First-principles data

Calculations on ordered WVS2.5Te1.5 (space group Cm) (under biaxial strain of -2.4% in the (100) plane) with r²SCAN+D3(BJ) yield a lattice constant a of 26.18 Å, a lattice constant b of 3.236 Å, a lattice constant c of 5.599 Å, a density of 7.154 g/cm³, a mean distance to the nearest neighbour of 2.426 Å and a shortest distance from Te to its first shell of neighbours of 2.680 Å.
With DFT (PBEsol), we obtain for NbWCo6 (space group P-6m2) (under biaxial strain of -1.2% in the (0001) plane) a strain normal to the (0001) plane of 0.771 %.
Calculations on Ga3N2P (space group P3m1) with DFT (PBEsol) yield a volume of 14 Å³/atom.
Calculations on ordered AuGa1.75Al0.25 (space group Amm2) with DFT-LDA yield a computed band gap of 0.0 eV.